We ran PBEsol on r2SCAN+rVV10 geometries on a substrate-free ZrO₂ film 6 cation layers thick, cut parallel to the (100) plane of the monoclinic P21/c crystal (NH substituted for O on both faces, 1 per face per 28 Å² cell) (remark: not checked against measurements) and found that its surface energy (mean of both faces, relative to the crystal and free NH3 and H2O at 0 K) is 2.19 J/m², its energy relative to the bulk monoclinic (P21/c) phase and free NH3 and H2O at 0 K is 630.5 meV per cation and its energy change from the bare film (per O replaced by NH, taking up NH3 and giving off H2O, negative if favorable) is 1.022 eV.
We ran one-shot HSE06 on r2SCAN+rVV10 orbitals and geometries on a substrate-free Hf₀.₅Zr₀.₅O₂ film 8 cation layers thick, cut parallel to the (1̄01) plane of the monoclinic P21/c crystal (ordering: alternating Hf/Zr planes, cell: 2×1, adsorbates: none) (remark: not checked against measurements) and found that its surface energy (mean of both faces) is 1.41 J/m² and its energy relative to the bulk monoclinic (P21/c) phase is 386.3 meV per cation.
When an unsupported 8-cation-layer (110) slab cleaved from ferroelectric o-HfO₂ (Pca21) (polar axis ∥ c, biaxial strain ε = +1.5%, uncapped) is calculated with r2SCAN+rVV10 (remark: not checked against measurements), the surface energy (mean of both faces, relative to the equally strained crystal) is 1.98 J/m², the energy relative to the bulk monoclinic (P21/c) phase without strain is 647.8 meV per cation, the energy of the equally strained crystal that it was cut from relative to the bulk monoclinic (P21/c) phase without strain is 65.8 meV per cation and the magnitude of the difference between its faces' vacuum levels is 0.00 eV.
When the hafnium monosilicide(010) surface in Pnma, orthorhombic (axes: 6.9 × 3.8 × 5.2 Å) is calculated with rev-vdW-DF2 (remark: not checked against measurements), the surface energy is 2.06 J/m².
We ran r2SCAN on r2SCAN+rVV10 geometries on a free-standing rutile (P42/mnm) SnO₂(110) slab with 4 cation layers (clean slab) (remark: not checked against measurements) and found that its surface energy (mean of both faces) is 1.30 J/m², its energy relative to the bulk rutile (P42/mnm) phase is 437.2 meV per cation and its magnitude of the difference between its faces' vacuum levels is 0.00 eV.